Calculated properties

compound & symmetry & method & calculated band gap [eV] \\
\hline
Mg2GaSbO6 & R3 & r2SCAN & 4.0 \\
inverse perovskite Sc3AlN & - & r2SCAN & 0.0 \\
CsHgI3 & C2/m & r2SCAN+rVV10 & 2.2 \\
MgInGaTe4 & I-4 & evGW0 & 2.6 \\